Within HSE06, orthorhombic ordered CsPbI0.5Cl2.5 (#38) is found to have a computed direct band gap of 2.75 eV, a computed band gap with SOC of 1.58 eV and a computed Eg^dir (with SOC) of 1.58 eV.
Within r²SCAN+rVV10, Y6GeTe2Se3 (C2/m) is found to have a centre of gravity of the occupied Te 5s states with respect to the Fermi energy of -12.76 eV, a number of 5p electrons per tellurium atom in filled states of 4.5, a centre of gravity of the occupied Te 5p states with respect to the Fermi energy of -4.34 eV, a number of 4p electrons per selenium atom in filled states of 4.6 and a centre of gravity of the occupied Se 4p states with respect to the Fermi energy of -5.08 eV.